DFT results

With DFT (PBEsol), we obtain for cubic caesium selenide (Cs₂Se) (space group Fm3̄m, #225) a computed smallest direct gap of 2.471 eV.